Relaxed structures from a DFT study of CH4 adsorbed on amorphous Si3N4 with 4.3 F and 4.3 NH per nm²

They can include metastable forms and reference structures, such as a clean host or a free molecule. Learned potentials proposed many of the starting structures, and made any amorphous part.

A slab (CF5H22N41Si31), relaxed in r2SCAN+rVV10 with the first 39 atoms held:
100
Lattice="10.7284 0 0 0.5929 10.8538 0 0 0 26" pbc="T T F"
H 2.188 4.547 5
H 5.754 2.33 5.18
H 10.494 4.261 5.169
H 3.997 7.335 5.398
H 6.981 8.052 5.417
H 3.483 2.948 5.589
H 6.258 10.457 5.727
H 5.228 4.859 5.786
Si 1.007 4.577 5.898
H 1.956 8.568 6.009
H 10.335 1.802 6.179
N 3.734 6.919 6.282
Si 5.192 1.868 6.478
N 3.711 2.662 6.536
N 8.811 6.255 6.483
H 2.967 10.382 6.474
N 5.474 0.144 6.553
H 8.732 0.884 6.606
H 11.187 8.916 6.608
N 0.959 6.191 6.706
Si 7.428 7.49 6.714
N 8.138 0.096 6.828
Si 4.791 5.75 6.882
Si 2.231 7.385 6.867
N 10.335 8.554 7.019
N 1.193 3.546 7.276
Si 10.277 6.88 7.401
N 3.258 10.443 7.433
Si 10.619 2.415 7.501
N 6.178 6.616 7.522
Si 6.697 0.455 7.707
N 6.376 2.136 7.84
Si 2.889 3.427 7.774
Si 9.291 9.658 7.783
Si 8.696 4.95 7.914
N 7.897 8.588 7.904
N 9.094 3.269 7.985
N 3.942 4.813 8.137
N 2.371 7.853 8.543
Si 2.268 0.8 8.617
N 0.544 1.139 8.56
Si 3.482 9.263 8.637
Si 7.495 3.033 8.816
N 9.793 5.96 8.792
N 7.269 4.739 8.883
N 3.086 2.271 9.004
N 4.981 8.644 9.031
Si 6.64 8.918 9.038
Si 6.419 6.198 9.211
N 7.106 10.532 9.347
N 9.646 10.513 9.313
Si 3.924 5.095 9.828
N 3.424 10.566 9.809
Si 10.527 0.256 9.893
Si 1.956 7.072 10.11
N 7.056 7.579 10.071
N 5.006 6.294 10.233
N 2.298 5.341 10.288
N 7.785 2.45 10.419
Si 10.016 5.752 10.459
Si 8.429 10.327 10.516
Si 3.657 2.459 10.634
N 4.647 3.804 10.645
Si 4.688 7.944 10.636
N 0.96 9.679 10.62
N 11.096 7.055 10.744
N 10.494 4.109 10.824
N 3.026 7.998 11.146
N 4.747 1.269 11.22
Si 9.423 2.744 11.232
N 10.481 1.359 11.255
Si 1.425 4.244 11.347
Si 4.373 10.709 11.267
Si 10.637 8.567 11.44
N 8.955 8.859 11.374
Si 6.465 1.748 11.486
N 8.705 6.022 11.536
Si 7.921 7.512 11.507
N 2.208 2.712 11.572
H 4.967 4.101 11.562
N 5.269 9.273 11.62
N 7.377 0.382 11.887
Si 2.128 9.364 11.862
Si 1.27 1.4 12.212
H 8.643 5.41 12.339
N 2.928 10.844 12.314
H 5.512 9.122 12.591
F 6.313 2.768 12.698
F 8.978 3.046 12.73
F 1.375 4.934 12.786
F 7.04 7.57 12.841
H 8.005 10.77 12.78
N 0.859 8.787 12.88
H 3.895 6.071 13.152
H 5.527 5.388 13.411
H 0.961 8.101 13.614
F 0.797 1.78 13.671
H 4.074 4.431 13.814
C 4.506 5.431 13.787
H 4.522 5.836 14.797

A slab (CF5H22N41Si31), relaxed in r2SCAN+rVV10 with the first 39 atoms held:
100
Lattice="10.7284 0 0 0.5929 10.8538 0 0 0 26" pbc="T T F"
H 2.188 4.547 5
H 5.754 2.33 5.18
H 10.494 4.261 5.169
H 3.997 7.335 5.398
H 6.981 8.052 5.417
H 3.483 2.948 5.589
H 6.258 10.457 5.727
H 5.228 4.859 5.786
Si 1.007 4.577 5.898
H 1.956 8.568 6.009
H 10.335 1.802 6.179
N 3.734 6.919 6.282
Si 5.192 1.868 6.478
N 3.711 2.662 6.536
N 8.811 6.255 6.483
H 2.967 10.382 6.474
N 5.474 0.144 6.553
H 8.732 0.884 6.606
H 11.187 8.916 6.608
N 0.959 6.191 6.706
Si 7.428 7.49 6.714
N 8.138 0.096 6.828
Si 4.791 5.75 6.882
Si 2.231 7.385 6.867
N 10.335 8.554 7.019
N 1.193 3.546 7.276
Si 10.277 6.88 7.401
N 3.258 10.443 7.433
Si 10.619 2.415 7.501
N 6.178 6.616 7.522
Si 6.697 0.455 7.707
N 6.376 2.136 7.84
Si 2.889 3.427 7.774
Si 9.291 9.658 7.783
Si 8.696 4.95 7.914
N 7.897 8.588 7.904
N 9.094 3.269 7.985
N 3.942 4.813 8.137
N 2.371 7.853 8.543
Si 2.268 0.8 8.617
N 0.543 1.139 8.56
Si 3.482 9.263 8.637
Si 7.495 3.033 8.816
N 9.793 5.96 8.792
N 7.269 4.739 8.883
N 3.085 2.271 9.004
N 4.981 8.644 9.031
Si 6.64 8.917 9.038
Si 6.419 6.198 9.211
N 7.106 10.532 9.347
N 9.646 10.513 9.312
Si 3.924 5.095 9.828
N 3.424 10.566 9.809
Si 10.527 0.256 9.893
Si 1.955 7.071 10.11
N 7.056 7.579 10.071
N 5.006 6.294 10.233
N 2.298 5.341 10.287
N 7.785 2.449 10.419
Si 10.016 5.752 10.459
Si 8.429 10.327 10.516
Si 3.657 2.459 10.634
N 4.648 3.804 10.644
Si 4.688 7.944 10.636
N 0.96 9.679 10.62
N 11.096 7.055 10.743
N 10.494 4.108 10.824
N 3.026 7.998 11.146
N 4.747 1.269 11.22
Si 9.423 2.744 11.231
N 10.481 1.359 11.255
Si 1.425 4.244 11.346
Si 4.372 10.709 11.267
Si 10.637 8.567 11.44
N 8.955 8.859 11.373
Si 6.465 1.748 11.486
N 8.705 6.022 11.536
Si 7.92 7.512 11.507
N 2.208 2.712 11.572
H 4.968 4.1 11.561
N 5.269 9.272 11.62
N 7.377 0.382 11.887
Si 2.128 9.364 11.862
Si 1.27 1.399 12.212
H 8.642 5.41 12.338
N 2.927 10.844 12.314
H 5.512 9.123 12.591
F 6.314 2.768 12.697
F 8.978 3.046 12.73
F 1.374 4.935 12.784
F 7.041 7.571 12.841
H 8.005 10.77 12.78
N 0.858 8.787 12.88
H 3.888 6.065 13.134
H 5.52 5.385 13.402
H 0.959 8.1 13.614
F 0.797 1.78 13.671
H 4.066 4.425 13.798
C 4.497 5.425 13.773
H 4.506 5.83 14.783

A slab (CF5H22N41Si31), relaxed in r2SCAN+rVV10 with the first 39 atoms held:
100
Lattice="10.7284 0 0 0.5929 10.8538 0 0 0 26" pbc="T T F"
H 2.188 4.547 5
H 5.754 2.33 5.18
H 10.494 4.261 5.169
H 3.997 7.335 5.398
H 6.981 8.052 5.417
H 3.483 2.948 5.589
H 6.258 10.457 5.727
H 5.228 4.859 5.786
Si 1.007 4.577 5.898
H 1.956 8.568 6.009
H 10.335 1.802 6.179
N 3.734 6.919 6.282
Si 5.192 1.868 6.478
N 3.711 2.662 6.536
N 8.811 6.255 6.483
H 2.967 10.382 6.474
N 5.474 0.144 6.553
H 8.732 0.884 6.606
H 11.187 8.916 6.608
N 0.959 6.191 6.706
Si 7.428 7.49 6.714
N 8.138 0.096 6.828
Si 4.791 5.75 6.882
Si 2.231 7.385 6.867
N 10.335 8.554 7.019
N 1.193 3.546 7.276
Si 10.277 6.88 7.401
N 3.258 10.443 7.433
Si 10.619 2.415 7.501
N 6.178 6.616 7.522
Si 6.697 0.455 7.707
N 6.376 2.136 7.84
Si 2.889 3.427 7.774
Si 9.291 9.658 7.783
Si 8.696 4.95 7.914
N 7.897 8.588 7.904
N 9.094 3.269 7.985
N 3.942 4.813 8.137
N 2.371 7.853 8.543
Si 2.268 0.8 8.617
N 0.543 1.139 8.56
Si 3.482 9.263 8.637
Si 7.495 3.033 8.816
N 9.793 5.96 8.792
N 7.269 4.739 8.883
N 3.085 2.271 9.004
N 4.981 8.644 9.031
Si 6.64 8.917 9.038
Si 6.419 6.198 9.211
N 7.106 10.532 9.347
N 9.646 10.512 9.312
Si 3.924 5.094 9.828
N 3.424 10.566 9.809
Si 10.527 0.255 9.893
Si 1.956 7.071 10.11
N 7.056 7.579 10.071
N 5.006 6.294 10.233
N 2.298 5.341 10.287
N 7.785 2.449 10.419
Si 10.016 5.752 10.459
Si 8.429 10.327 10.516
Si 3.658 2.459 10.634
N 4.648 3.804 10.644
Si 4.688 7.944 10.636
N 0.96 9.679 10.621
N 11.096 7.055 10.743
N 10.494 4.108 10.823
N 3.026 7.998 11.146
N 4.747 1.268 11.22
Si 9.423 2.743 11.231
N 10.481 1.359 11.255
Si 1.425 4.244 11.345
Si 4.372 10.708 11.267
Si 10.637 8.567 11.44
N 8.955 8.859 11.374
Si 6.465 1.748 11.486
N 8.705 6.022 11.536
Si 7.92 7.512 11.507
N 2.208 2.712 11.572
H 4.968 4.1 11.561
N 5.269 9.272 11.62
N 7.377 0.382 11.887
Si 2.128 9.364 11.862
Si 1.27 1.399 12.212
H 8.642 5.41 12.338
N 2.928 10.844 12.314
H 5.512 9.122 12.591
F 6.314 2.768 12.697
F 8.978 3.046 12.73
F 1.374 4.934 12.784
F 7.041 7.57 12.841
H 8.005 10.77 12.78
N 0.858 8.786 12.88
H 3.884 6.057 13.134
H 5.521 5.39 13.405
H 0.96 8.1 13.614
F 0.797 1.78 13.671
H 4.074 4.418 13.795
C 4.496 5.421 13.773
H 4.499 5.824 14.784

A slab (CF5H22N41Si31), relaxed in r2SCAN+rVV10 with the first 39 atoms held:
100
Lattice="10.7284 0 0 0.5929 10.8538 0 0 0 26" pbc="T T F"
H 2.188 4.547 5
H 5.754 2.33 5.18
H 10.494 4.261 5.169
H 3.997 7.335 5.398
H 6.981 8.052 5.417
H 3.483 2.948 5.589
H 6.258 10.457 5.727
H 5.228 4.859 5.786
Si 1.007 4.577 5.898
H 1.956 8.568 6.009
H 10.335 1.802 6.179
N 3.734 6.919 6.282
Si 5.192 1.868 6.478
N 3.711 2.662 6.536
N 8.811 6.255 6.483
H 2.967 10.382 6.474
N 5.474 0.144 6.553
H 8.732 0.884 6.606
H 11.187 8.916 6.608
N 0.959 6.191 6.706
Si 7.428 7.49 6.714
N 8.138 0.096 6.828
Si 4.791 5.75 6.882
Si 2.231 7.385 6.867
N 10.335 8.554 7.019
N 1.193 3.546 7.276
Si 10.277 6.88 7.401
N 3.258 10.443 7.433
Si 10.619 2.415 7.501
N 6.178 6.616 7.522
Si 6.697 0.455 7.707
N 6.376 2.136 7.84
Si 2.889 3.427 7.774
Si 9.291 9.658 7.783
Si 8.696 4.95 7.914
N 7.897 8.588 7.904
N 9.094 3.269 7.985
N 3.942 4.813 8.137
N 2.371 7.853 8.543
Si 2.268 0.8 8.617
N 0.543 1.139 8.56
Si 3.482 9.263 8.637
Si 7.495 3.033 8.816
N 9.793 5.96 8.792
N 7.269 4.739 8.883
N 3.085 2.271 9.004
N 4.981 8.644 9.031
Si 6.64 8.917 9.038
Si 6.419 6.198 9.211
N 7.106 10.532 9.347
N 9.646 10.513 9.312
Si 3.924 5.095 9.828
N 3.424 10.566 9.809
Si 10.528 0.255 9.893
Si 1.956 7.071 10.11
N 7.056 7.579 10.071
N 5.006 6.294 10.233
N 2.298 5.341 10.287
N 7.785 2.449 10.419
Si 10.016 5.752 10.459
Si 8.429 10.327 10.516
Si 3.658 2.459 10.634
N 4.648 3.804 10.644
Si 4.688 7.944 10.636
N 0.96 9.679 10.62
N 11.096 7.055 10.743
N 10.494 4.108 10.823
N 3.026 7.998 11.146
N 4.747 1.269 11.22
Si 9.423 2.743 11.231
N 10.481 1.359 11.255
Si 1.425 4.244 11.346
Si 4.373 10.708 11.267
Si 10.637 8.567 11.44
N 8.956 8.859 11.374
Si 6.465 1.748 11.486
N 8.705 6.022 11.535
Si 7.921 7.512 11.507
N 2.208 2.712 11.572
H 4.968 4.1 11.561
N 5.269 9.272 11.62
N 7.377 0.382 11.887
Si 2.128 9.364 11.862
Si 1.27 1.399 12.212
H 8.642 5.41 12.338
N 2.928 10.844 12.314
H 5.512 9.122 12.591
F 6.314 2.768 12.697
F 8.978 3.046 12.73
F 1.374 4.935 12.784
F 7.041 7.571 12.841
H 8.005 10.77 12.78
N 0.858 8.787 12.88
H 3.887 6.059 13.13
H 5.519 5.384 13.408
H 0.959 8.101 13.614
F 0.797 1.78 13.671
H 4.067 4.421 13.798
C 4.494 5.423 13.773
H 4.497 5.83 14.783
